Simulation summary

SOGGA predicts that ordered Sn0.25Ge0.75O2 [R-3] has an atomic volume of 9.3 A^3/atom.
r2SCAN gives ZnSiPSb [Cc] an atomic volume of 22.8 A^3/atom.